Computed values

r²SCAN gives K₂NaLaP₂ in Ibam, No. 72 a net magnetic moment μ of 0.0 μB/atom.

r2SCAN+U+rVV10 gives Zn3MnO4 in R3m a mass per unit volume of 5.44 g/cm³ and an energy above the convex hull of competing phases of 23 meV/atom.